* NiAg27In4 (space group Pm-3m, no. 221), (111) surface, slab: large: the study of adsorption in BEEF-vdW (on RPBE's structures) BEEF-vdW error estimate for E_ads(H) 0.09 eV, BEEF-vdW error estimate for E_ads(Cl) 0.14 eV, BEEF-vdW error estimate for the adsorption energy of hydrogen relative to that of chlorine 0.14 eV
* MgPt2 (space group Fd-3m, no. 227): r2SCAN meta-GGA mass density 13.33 g/cc, energy above the convex hull of competing phases 142 meV atom⁻¹, cohesive energy 4.94 eV per atom, density of states at the Fermi energy 0.65 per eV per atom
* Ti2W2N3 (space group I4/mmm, no. 139): r2SCAN meta-GGA magnetic moment 0.0 Bohr magnetons per atom
* MgAl2SiO6 (space group Cmcm, no. 63): HSE06 hybrid DFT HSE06 bulk modulus 192 GPa, HSE06 shear modulus G 122 GPa, Young's modulus E from the HSE06 hybrid functional 302 GPa